First-principles data

clean ruthenium (0001) surface, full inhibitor layer of 2,2,6,6-tetramethyl-3,5-heptanedione (enol) (bound by Hthd → C11H19O2* + ½ H2), 1.57 nm² periodic slab, molecular surface concentration 1.9 nm⁻² by optB88-vdW//r2SCAN+rVV10 (remark: r2SCAN+rVV10 missed its lab check on layers' densities and losses) => average ΔE of reaction per molecule -1.35 eV, ΔE for re-adding the most weakly bound molecule to the layer -0.82 eV
clean copper (111) surface, full inhibitor layer of butyltrihydroxysilane (bound by Si(nBu)(OH)3 → SiC4H11O3* + ½ H2), 1.48 nm² periodic slab, molecular surface concentration 5.4 nm⁻² by r2SCAN+rVV10 (remark: this method missed its lab check on layers' densities and losses) => average ΔE of reaction per molecule -1.43 eV, ΔE for re-adding the most weakly bound molecule to the layer -1.96 eV
clean tungsten (110) surface, full inhibitor layer of 1,2,4-triazole (bound by triazole → C2H3N3*), 1.48 nm² periodic slab, molecular surface concentration 2.7 nm⁻² by optB88-vdW//r2SCAN+rVV10 (remark: r2SCAN+rVV10 missed its lab check on layers' densities and losses; sensitive to the site) => average ΔE of reaction per molecule -4.43 eV, ΔE for re-adding the most weakly bound molecule to the layer -4.12 eV
clean platinum (111) surface, full inhibitor layer of acetic acid (bound by AcOH → C2H3O2* + ½ H2), 1.67 nm² periodic slab, molecular surface concentration 7.2 nm⁻² by r2SCAN+rVV10 (remark: this method missed its lab check on layers' densities and losses) => average ΔE of reaction per molecule -0.52 eV, ΔE for re-adding the most weakly bound molecule to the layer -0.42 eV
Cu2O(100) model of the Cu native oxide, with 5.6 bridging OH sites per nm², full inhibitor layer of (dimethylamino)trimethylsilane (bound by SiMe3(NMe2) + H* → SiC3H9* + C2H7N), 1.43 nm² periodic slab, molecular surface concentration 2.8 nm⁻² by optB88-vdW//r2SCAN+rVV10 (remark: r2SCAN+rVV10 missed its lab check on layers' densities and losses) => average ΔE of reaction per molecule -0.98 eV, ΔE for re-adding the most weakly bound molecule to the layer -0.97 eV
clean TiN(100) surface, full inhibitor layer of benzenethiol (bound by PhSH → C6H5S* + ½ H2), 1.78 nm² periodic slab, molecular surface concentration 2.8 nm⁻² by rev-vdW-DF2//r2SCAN+rVV10 (remark: r2SCAN+rVV10 missed its lab check on layers' densities and losses) => average ΔE of reaction per molecule -1.70 eV, ΔE for re-adding the most weakly bound molecule to the layer -1.29 eV
amorphous TiO2 surface bearing 4.1 OH groups per nm², full inhibitor layer of pyridine (bound by pyridine + H* → C5H6N*), 1.46 nm² periodic slab, molecular surface concentration 1.4 nm⁻² by rev-vdW-DF2//r2SCAN+rVV10 (remark: r2SCAN+rVV10 missed its lab check on layers' densities and losses; one more molecule would fit; one patch of a glass that a learned potential made) => average ΔE of reaction per molecule -1.18 eV, ΔE for re-adding the most weakly bound molecule to the layer -0.97 eV
model of the native oxide film on cobalt, wurtzite CoO(0001) with bridging OH at a surface density of 5.7 nm⁻², full inhibitor layer of acetylacetone (enol) (bound by Hacac + OH* → C5H7O2* + H2O), 1.40 nm² periodic slab, molecular surface concentration 2.8 nm⁻² by optB88-vdW//r2SCAN+rVV10 (remark: r2SCAN+rVV10 missed its lab check on layers' densities and losses; this method nearly closes the oxide's gap) => average ΔE of reaction per molecule -0.82 eV, ΔE for re-adding the most weakly bound molecule to the layer -0.62 eV
amorphous Si3N4 with 4.3 NH2 and 4.3 NH per 100 Å² of surface, full inhibitor layer of butylamine (bound by BuNH2 → C4H11N*), 1.16 nm² periodic slab, molecular surface concentration 1.7 nm⁻² by r2SCAN+rVV10 (remark: this method missed its lab check on layers' densities and losses; another form might fill its gaps; one patch of a glass that a learned potential made; sensitive to the site; the slab has a lower form) => average ΔE of reaction per molecule -0.84 eV, ΔE for re-adding the most weakly bound molecule to the layer -0.66 eV
amorphous Al2O3 surface bearing 7.2 OH groups per nm², full inhibitor layer of iodoethane (bound by EtI + H* → C2H5* + HI), 1.11 nm² periodic slab, molecular surface concentration 4.5 nm⁻² by r2SCAN+rVV10 (remark: this method missed its lab check on layers' densities and losses; one patch of a glass that a learned potential made; the full layer is unfavourable at 200 °C and 100 Pa; the slab has a lower form) => average ΔE of reaction per molecule 0.35 eV, ΔE for re-adding the most weakly bound molecule to the layer 0.39 eV
clean molybdenum (110) surface, full inhibitor layer of ethanol (bound by EtOH → C2H5O* + ½ H2), 1.54 nm² periodic slab, molecular surface concentration 5.9 nm⁻² by RPBE//r2SCAN+rVV10 (remark: r2SCAN+rVV10 missed its lab check on layers' densities and losses) => average ΔE of reaction per molecule -0.47 eV, ΔE for re-adding the most weakly bound molecule to the layer 0.50 eV
amorphous HfO2 surface bearing 6.7 OH groups per nm², full inhibitor layer of HCOOH (bound by HCOOH + OH* → CHO2* + H2O), 1.19 nm² periodic slab, molecular surface concentration 6.7 nm⁻² by ωB97M-V//r2SCAN+rVV10 (remark: r2SCAN+rVV10 missed its lab check on layers' densities and losses; one patch of a glass that a learned potential made) => average ΔE of reaction per molecule -0.38 eV, ΔE for re-adding the most weakly bound molecule to the layer 0.13 eV
clean cobalt (0001) surface, full inhibitor layer of acetylacetone (enol) (bound by Hacac → C5H7O2* + ½ H2), 1.47 nm² periodic slab, molecular surface concentration 2.7 nm⁻² by rev-vdW-DF2//r2SCAN+rVV10 (remark: r2SCAN+rVV10 missed its lab check on layers' densities and losses) => average ΔE of reaction per molecule -0.97 eV, ΔE for re-adding the most weakly bound molecule to the layer -0.69 eV
amorphous SiO2 surface bearing 4.1 OH groups per nm², full inhibitor layer of trimethoxy(propyl)silane (bound by Si(nPr)(OMe)3 + H* → SiC5H13O2* + CH4O), 1.45 nm² periodic slab, molecular surface concentration 2.8 nm⁻² by rev-vdW-DF2//r2SCAN+rVV10 (remark: r2SCAN+rVV10 missed its lab check on layers' densities and losses; one patch of a glass that a learned potential made; the slab has a lower form; this layer may not form) => average ΔE of reaction per molecule -0.58 eV, ΔE for re-adding the most weakly bound molecule to the layer -0.59 eV
amorphous WO3 slab with a surface OH density of 4.1 per nm², modeling the native oxide on tungsten, full inhibitor layer of acetic acid (bound by AcOH + OH* → C2H3O2* + H2O), 1.46 nm² periodic slab, molecular surface concentration 3.4 nm⁻² by HSE06-D3(BJ)//r2SCAN+rVV10 (remark: r2SCAN+rVV10 missed its lab check on layers' densities and losses; another form might fill its gaps; one patch of a glass that a learned potential made) => average ΔE of reaction per molecule 0.08 eV, ΔE for re-adding the most weakly bound molecule to the layer 0.37 eV
hydroxylated rutile SnO2(110), with 4.7 terminal OH and 4.7 bridging OH per nm², full inhibitor layer of butanethiol (bound by BuSH + OH* → C4H9S* + H2O), 1.29 nm² periodic slab, molecular surface concentration 3.1 nm⁻² by r2SCAN+rVV10 (remark: this method missed its lab check on layers' densities and losses; this layer may not form) => average ΔE of reaction per molecule -0.21 eV, ΔE for re-adding the most weakly bound molecule to the layer -0.11 eV
bare (001) face of TiSi2 in the C54 structure (Strukturbericht notation), full inhibitor layer of (dimethylamino)trimethylsilane (bound by SiMe3(NMe2) → SiC3H9* + C2H6N*), 1.57 nm² periodic slab, molecular surface concentration 1.3 nm⁻² by rev-vdW-DF2//r2SCAN+rVV10 (remark: r2SCAN+rVV10 missed its lab check on layers' densities and losses; its electronic state is in doubt; the slab has a lower form) => average ΔE of reaction per molecule -1.26 eV, ΔE for re-adding the most weakly bound molecule to the layer -1.30 eV
H/Si(100)-(2×1) at one H per dimer atom, full inhibitor layer of butylphosphonic acid (bound by BuPO3H2 + H* → PC4H10O3* + H2), 1.18 nm² periodic slab, molecular surface concentration 5.1 nm⁻² by HSE06-D3(BJ)//r2SCAN+rVV10 (remark: r2SCAN+rVV10 missed its lab check on layers' densities and losses; this layer may not form) => average ΔE of reaction per molecule -1.50 eV, ΔE for re-adding the most weakly bound molecule to the layer -1.04 eV
amorphous MoO3, OH coverage 4.1 nm⁻² (native MoOx model), full inhibitor layer of trimethoxy(propyl)silane (bound by Si(nPr)(OMe)3 → SiC5H13O2* + CH3O*), 1.46 nm² periodic slab, molecular surface concentration 1.4 nm⁻² by ωB97M-V//r2SCAN+rVV10 (remark: r2SCAN+rVV10 missed its lab check on layers' densities and losses; not fully relaxed; one patch of a glass that a learned potential made; the reference surface relaxed to a lower form) => average ΔE of reaction per molecule -1.09 eV, ΔE for re-adding the most weakly bound molecule to the layer -1.39 eV
hydroxylated monoclinic ZrO2(-111), with 4.5 bridging OH per nm², full inhibitor layer of bis(dimethylamino)dimethylsilane (bound by SiMe2(NMe2)2 + H* → SiC4H12N* + C2H7N), 1.33 nm² cell, 2.3 molecules per nm² by ωB97M-V//r2SCAN+rVV10 (remark: r2SCAN+rVV10 missed its lab check on layers' densities and losses) => average ΔE of reaction per molecule -1.75 eV, ΔE for re-adding the most weakly bound molecule to the layer -1.73 eV
(2×1)-reconstructed Si0.5Ge0.5(100) with each dimer atom capped by one H, full inhibitor layer of (dimethylamino)trimethylsilane (bound by SiMe3(NMe2) + H* → SiC3H9* + C2H7N), 1.22 nm² periodic slab, molecular surface concentration 2.4 nm⁻² by HSE06-D3(BJ)//r2SCAN+rVV10 (remark: r2SCAN+rVV10 missed its lab check on layers' densities and losses; this layer may not form) => average ΔE of reaction per molecule -0.20 eV, ΔE for re-adding the most weakly bound molecule to the layer 0.02 eV
clean NiSi(010) (Pnma setting, b the shortest axis), full inhibitor layer of butanethiol (bound by BuSH → C4H9S* + H*), 1.13 nm² periodic slab, molecular surface concentration 4.4 nm⁻² by rev-vdW-DF2//r2SCAN+rVV10 (remark: r2SCAN+rVV10 missed its lab check on layers' densities and losses; the slab has a lower form) => average ΔE of reaction per molecule -1.75 eV, ΔE for re-adding the most weakly bound molecule to the layer -1.60 eV